Calculated properties

GLLB-SC predicts that a sheet of SnPtS3Se (+1.5% uniaxial strain along a shortest lattice vector) has a calculated min. direct gap of 2.435 eV.

GGA-PBEsol predicts that trigonal In4B2NSb5 [P3m1] has a density ρ of 6.576 g cm⁻³, a mean nearest-neighbor separation of 2.445 angstrom, a unit cell dimension a of 3.466 angstrom, a cell parameter along the c axis of 26.80 angstrom and an avg. 1NN shell distance (B site) of 2.044 angstrom.

GGA-PBEsol gives hedenbergite (CaFeSi2O6) (+1% (100) biaxial strain) a distance from O to its farthest first-shell neighbor of 1.695 angstrom and a strain component in the direction normal to (100) of -0.732 %.

LDA gives rhombohedral copper antimony diselenide (CuSbSe2) [R3m] a DOS within ~0.2 eV of EF of 0.467 states/eV per atom and a mean carrier speed at the Fermi energy of 4.745 10⁵ m/s.

HSE predicts that Sr3HfTi2O9 [P4/mmm] has a calculated min. direct gap of 3.558 eV.

PET-OMat-S (machine-learned potential) gives orthorhombic MnFeNi2P2 [Pmn2_1] (+1% strain applied along the [100] axis) a volume per atom of 11.2 Å3/atom.

GGA-PBEsol gives CdZnGa4O8 [F-43m] a density ρ of 6.337 g cm⁻³, a mean nearest-neighbor separation of 2.003 angstrom, a unit cell dimension a of 8.494 angstrom and a mean Ga-site bond distance (CN = 6) of 2.007 angstrom.

Stillinger-Weber (force field) predicts that trigonal CdZnS2 [P3m1] ([0001] axis strained by -3.6%, remaining dimensions unchanged) has a strain energy of 14.12 meV atom⁻¹ and a uniaxial tensile stress (negative in compression) of -6.016 GPa.

HSE06@PBE predicts that In2GeSiO7 [Cm] (+1.6% biaxial strain in the (100) plane) has a calculated min. direct gap of 4.167 eV.

r²SCAN predicts that ScBiTi2O6 [P4/mmm] (remark: doubtful: it includes the strain energy of another functional's geometry) has an E_form of -2.53 eV atom⁻¹.

r²SCAN gives trigonal Hg6SSe5 [P3m1] a volume per atom of 29.0 Å3/atom.

LAK gives rhombohedral InGa3Al2N6 [R3] (remark: doubtful: it includes the strain energy of another functional's geometry) an E_form of -0.88 eV atom⁻¹.